reaction RhCl(CO)2* + Si* → Rh(CO)2* + SiCl* on Si-terminated MnP-type RhSi(011) (axes b < a < c) precovered with 12.6 Si per nm², surface cell area 1.58 nm² / r2SCAN+rVV10//rev-vdW-DF2 (remark: the same calculation in rev-vdW-DF2 missed its lab check on clean surfaces' barriers; the surface itself rearranges; an adsorbed state may be short-lived; it may split as it lands; the search may have missed a lower arrangement of the layer) / transition-state energy relative to the separately adsorbed reactants 0.70 eV
monoclinic HfO2(001) on amorphous SiO2, Hf atom (bonded to 5 O at 1.89 to 2.25 Å and 1 H at 2.01 Å; bonded to the added H; 1.2 Å into the monoclinic HfO2 from the interface) at interstitial H (charge -1; 0.4 Å into the monoclinic HfO2 from the interface) in a stack / PBEsol ΔSCF on HSE06 geometries (remark: atoms' shifts narrowly missed their lab check; one small model of the interface; the frozen core made Hf's shifts 21% too large in test molecules) / shift in the hafnium 4f binding energy from its average in the interior of the monoclinic HfO2 in the structure without the defect -0.54 eV / initial-state contribution to the Hf 4f core-level shift relative to the average line inside defect-free monoclinic HfO2 -0.63 eV / final-state component of the Hf 4f CLS vs. the mean line in the interior of pristine m-HfO2 0.09 eV
clean Ir(111) surface, C atom (in a molecule with no bond to the surface; bonded to 3 H and C; one of 4 alike) of intact adsorbed SiH3(NiPr2), adsorbed at a surface density of 0.98 × 10¹⁴ per cm² / r2SCAN+rVV10 (remark: at best metastable, as a reacted form is lower) / length of the shortest carbon–hydrogen bond 1.09 Å / maximum bond distance r_max(C–H) 1.10 Å / d(C–C) 1.53 Å / z − z(top heavy atom of the adsorbate-free surface) 3.5 Å
layered hexagonal Zn0.67Mg0.33O with La donors on 8.33% of the cation sublattice and compensating metal-site vacancies on 4.17% of it, flat layers imposed, zero pressure, one Zn26Mg16La4O48 SQS / r2SCAN (remark: not checked against measurements) / lattice parameter a 3.521 Å / c 4.400 Å
amorphous Ga-Zn-O with Ga:Zn = 1:1, O atom (bonded to 3 Ga at 1.89 to 1.92 Å), defect-free, melt-quenched sample 3 / r2SCAN (remark: such values missed their lab check; a learned potential made the glass) / ¹⁷O quadrupolar coupling constant C_Q 5.83 MHz / asymmetry parameter η of the electric field gradient tensor 0.30
diffusion of the interstitial F in bulk CsCl-type IrAl / RPBE (remark: not checked against measurements) / E_mig 0.40 eV
reaction MoCp(CO)2(NO)* → MoCp(CO)(NO)* + CO* on Mo(321) precovered with 10.8 NH per nm², surface cell area 1.67 nm² / RPBE//rev-vdW-DF2 (remark: the surface itself rearranges; an adsorbed state may be short-lived; it may split as it lands; the saddle has no imaginary mode on a rigid slab; an earlier saddle may be higher) / forward activation barrier from the adsorbed reactant 1.48 eV
vapor-phase oxidative addition (OA) step Pt(PF3)3 + HI → PtHI(PF3)3 / ωB97M-V//ωB97X-D3(BJ) / κ_Eckart (highest TS, 100 °C) 1 / κ_Eckart (highest TS, 200 °C) 1 / κ_Eckart (highest TS, 300 °C) 1 / κ_Eckart (highest TS, 400 °C) 1